* gas-phase reaction Ti(OH)(OMe)3 → Ti(OMe)3 + OH: PBE0-D3(BJ) d_reactant(Ti-O), leaving ligand 1.821 angstrom, total Wiberg-Mayer bond order to the leaving ligand 0.93, inverse compliance constant of the breaking bond 337 N/m, Q_Bader(L), L = leaving ligand, reactant geometry -0.61 e, De (frozen fragment geometries) 478 kJ/mol
* the gas-phase reaction TiCl3(OPh) → TiCl3 + OPh: PBE0-D3(BJ) d_reactant(Ti-O), leaving ligand 1.736 angstrom, total Wiberg-Mayer bond order to the leaving ligand 1.13, inverse compliance constant of the breaking bond 472 N/m, Q_Bader(L), L = leaving ligand, reactant geometry -0.46 e, De (frozen fragment geometries) 368 kJ/mol
* gas-phase reaction Ti(C5Me5)(OH)3 → Ti(C5Me5)(OH)2 + OH: PBE0-D3(BJ) d_reactant(Ti-O), leaving ligand 1.854 angstrom, total Wiberg-Mayer bond order to the leaving ligand 0.88, inverse compliance constant of the breaking bond 303 N/m, Q_Bader(L), L = leaving ligand, reactant geometry -0.62 e, De (frozen fragment geometries) 455 kJ/mol
* gas-phase reaction Ti(OH)3 → Ti(OH)2 + OH: PBE0-D3(BJ) d_reactant(Ti-O), leaving ligand 1.805 angstrom, total Wiberg-Mayer bond order to the leaving ligand 0.97, inverse compliance constant of the breaking bond 327 N/m, Q_Bader(L), L = leaving ligand, reactant geometry -0.65 e, De (frozen fragment geometries) 517 kJ/mol
* gas-phase reaction Ti(NMe2)(OMe)3 → Ti(NMe2)(OMe)2 + OMe: PBE0-D3(BJ) d_reactant(Ti-O), leaving ligand 1.799 angstrom, total Wiberg-Mayer bond order to the leaving ligand 0.94, inverse compliance constant of the breaking bond 345 N/m, Q_Bader(L), L = leaving ligand, reactant geometry -0.60 e, De (frozen fragment geometries) 453 kJ/mol
* gas-phase reaction TiEt(OMe)3 → TiEt(OMe)2 + OMe: PBE0-D3(BJ) d_reactant(Ti-O), leaving ligand 1.782 angstrom, total Wiberg-Mayer bond order to the leaving ligand 0.99, inverse compliance constant of the breaking bond 364 N/m, Q_Bader(L), L = leaving ligand, reactant geometry -0.58 e, De (frozen fragment geometries) 468 kJ/mol
* gas-phase reaction Ti(SiH3)(OMe)3 → Ti(SiH3)(OMe)2 + OMe: PBE0-D3(BJ) d_reactant(Ti-O), leaving ligand 1.765 angstrom, total Wiberg-Mayer bond order to the leaving ligand 1.03, inverse compliance constant of the breaking bond 431 N/m, Q_Bader(L), L = leaving ligand, reactant geometry -0.57 e, De (frozen fragment geometries) 455 kJ/mol
* gas-phase reaction Ti(C5Me5)(OiPr)3 → Ti(C5Me5)(OiPr)2 + OiPr: PBE0-D3(BJ) d_reactant(Ti-O), leaving ligand 1.842 angstrom, total Wiberg-Mayer bond order to the leaving ligand 0.87, inverse compliance constant of the breaking bond 299 N/m, Q_Bader(L), L = leaving ligand, reactant geometry -0.60 e, De (frozen fragment geometries) 422 kJ/mol
* gas-phase reaction Ti(OEt)4 → Ti(OEt)3 + OEt: PBE0-D3(BJ) d_reactant(Ti-O), leaving ligand 1.797 angstrom, total Wiberg-Mayer bond order to the leaving ligand 0.96, inverse compliance constant of the breaking bond 332 N/m, Q_Bader(L), L = leaving ligand, reactant geometry -0.58 e, De (frozen fragment geometries) 443 kJ/mol
* gas-phase reaction TiF(OMe)3 → TiF(OMe)2 + OMe: PBE0-D3(BJ) d_reactant(Ti-O), leaving ligand 1.776 angstrom, total Wiberg-Mayer bond order to the leaving ligand 1.01, inverse compliance constant of the breaking bond 377 N/m, Q_Bader(L), L = leaving ligand, reactant geometry -0.55 e, De (frozen fragment geometries) 447 kJ/mol
* gas-phase reaction Ti(NMe2)3(OSiMe3) → Ti(NMe2)3 + OSiMe3: PBE0-D3(BJ) d_reactant(Ti-O), leaving ligand 1.826 angstrom, total Wiberg-Mayer bond order to the leaving ligand 0.84, inverse compliance constant of the breaking bond 327 N/m, Q_Bader(L), L = leaving ligand, reactant geometry -0.66 e, De (frozen fragment geometries) 551 kJ/mol
* gas-phase reaction Ti(MeCp)(OiPr)3 → Ti(MeCp)(OiPr)2 + OiPr: PBE0-D3(BJ) d_reactant(Ti-O), leaving ligand 1.832 angstrom, total Wiberg-Mayer bond order to the leaving ligand 0.90, inverse compliance constant of the breaking bond 302 N/m, Q_Bader(L), L = leaving ligand, reactant geometry -0.60 e, De (frozen fragment geometries) 414 kJ/mol